Simulation summary

Compound; Space group; System; Method; Result
orthorhombic Ta2Nb2Ir5 intermetallic; Immm, no. 71; -; HSE06; computed electronic band gap 0.00 eV
monoclinic niobium iron selenide NbFeSe2; P2_1/c, no. 14; 2D sheet, 1 layer thick; rVV10; net magnetic moment μ 0.46 Bohr magnetons per atom